Computed values

- W3TiS8 [P-6m2]: DFT-LDA computed energy gap 0.00 eV
- CaPt2Au4 [I4/mmm], -2.4% uniaxial strain along [110]: HISS computed energy gap 0.00 eV
- Sr2HfZrP4 [Cmmm], P2/m order with 62% unlike pairs: HSE06 hybrid DFT computed energy gap 0.00 eV
- NiSeTe [P2_13]: DFT-LDA computed energy gap 0.00 eV
- Sc5Ag4In [P4/mmm], (001) in-plane biaxial strain of +0.75%: WC computed energy gap 0.00 eV
- Rh6IrPt [P4/mmm]: LAK computed energy gap 0.00 eV
- AgTeS2 [Pmn2_1]: r2SCAN+D3(BJ)-ATM computed energy gap 0.00 eV
- YCuO3 [R-3c], (0001) in-plane biaxial strain of +1.6%: HSE12s computed energy gap 0.00 eV
- Lu4AuCu2Ga [R-3m]: DFT-LDA computed energy gap 0.00 eV
- ReRu3 [P6_3/mmc]: r2SCAN meta-GGA computed energy gap 0.00 eV
- Fe3N2 [I4/mmm], ferromagnetic configuration: MS-B86bl computed energy gap 0.00 eV
- CaSc2O4 [Pnma], at p = 20 GPa: HSE06 hybrid DFT computed energy gap 5.15 eV
- CuBiO2 [P21/m], -0.75% biaxial strain in the (001) plane: DFT (PBEsol) computed energy gap 0.74 eV
- ZrGa12 [Fm-3m]: HISS computed energy gap 0.00 eV
- χ-WCo3, +1.6% equibiaxial strain in (10-10), other strain components zero: PBEsol+DMFT computed energy gap 0.00 eV
- GdSn3 [Pm-3m]: PBEsol+U (remark: not the ground state) computed energy gap 0.00 eV